PBEsol+SOC predicts that Zr3Mg (Pm-3m) has an average DOS within approximately ±0.2 eV of the Fermi level of 1.103 states/eV per atom and an average Fermi velocity of 2.205 10⁵ m/s. DFT (PBE) predicts that CoCuPt (I4mm, no. 107) has a net spin moment of 0.7 μB/atom. DFT (PBE) gives MgLa2P2Te (P-6m2) (remark: without LO-TO splitting) an ω_max(Γ) of 485 cm⁻¹. WC gives CdO3Ta (Pm-3m, no. 221) an average DOS within approximately ±0.2 eV of the Fermi level of 0.390 states/eV per atom. DFT (PBE) predicts that InGa2PAs2 (P3m1) has a cell volume per atom of 25 Å³ per atom. DFT (PBEsol) predicts that HfZrN2 (P-3m1) has a cell volume per atom of 12 Å³ per atom. vdW-DF-cx gives Cl8HfZr (P2, no. 3) (8 GPa) a computed energy band gap of 2.8 eV. PBE+D3 predicts that AgInNa2O2 (I4mm, no. 107) has a cell volume per atom of 17 Å³ per atom. DFT (PBEsol) predicts that Ga2SeTe3Tl2 (Pma2, no. 28) has a computed energy band gap of 0.2 eV. PET-OMAD-S (machine-learned potential) predicts that Ge3Ni5 (C2/c, no. 15) (10 GPa) has a cell volume per atom of 11 Å³ per atom. DFT (PBEsol) gives C3HfMoTa (P-3m1, no. 164) an average DOS within approximately ±0.4 eV of the Fermi level of 0.349 states/eV per atom. DFT (PBEsol) gives F4MgMn (Cmmm, no. 65) (remark: without LO-TO splitting) an ω_max(Γ) of 490 cm⁻¹. GFN1-xTB (tight binding) gives a two-dimensional structure of NbSSe (under an in-plane biaxial strain of -0.5%) an average DOS within approximately ±0.2 eV of the Fermi level of 1.523 states/eV per atom, a strain energy Es of 0.189 meV/atom and an avg. in-plane σ2D (tension > 0) of -0.348 N/m. rSCAN predicts that AsFeS (P2_1/c, no. 14) (under +4.5% shear between [100] and [010]) has an electron band mass of 2.92 m₀. DFT (PBE) gives Ga2AlN2As (P3m1) (+1.2% uniaxial strain along [11-20]) a computed energy band gap of 0.0 eV. DFT-LDA gives W2C (P-31m) an average DOS within approximately ±0.2 eV of the Fermi level of 0.576 states/eV per atom. PET-MAD-S 1.6 (machine-learned potential) gives O12Sr4Ti3Zr (Pmmm, no. 47) (2 GPa) a cell volume per atom of 12 Å³ per atom. rev-vdW-DF2 predicts that Bi2CoNiO6 (P4mm, no. 99) has a formation energy from the elements of -1.2 eV/atom. DFT (PBE) predicts that MgZnO2 (R3m) has a formation energy from the elements of -2.0 eV/atom. SevenNet-0 (machine-learned potential) predicts that spinel Ga2MgO4 (-1% (001) biaxial strain) has a cell volume per atom of 11 Å³ per atom. MACE-MPA-0 (machine-learned potential) gives CoCuMnPt (Pmmm, no. 47) a minimum optical phonon frequency ω_min at the Γ point (imaginary modes negative) of 130.3 cm⁻¹. DFT (PBEsol) gives a sheet of GaS a computed energy band gap of 2.3 eV. HSE06@PBE gives a two-dimensional structure of GeSb2Se4 (remark: doubtful) an ionization potential (IP) of 5.9 eV. r2SCAN meta-GGA gives TiVN2 (Pmm2) (-1% biaxial strain in the (010) plane) a longest center-to-vertex distance in the V coordination polyhedron of 2.090 Å and an out-of-plane strain ε⊥ for the (010) orientation of 0.564 %.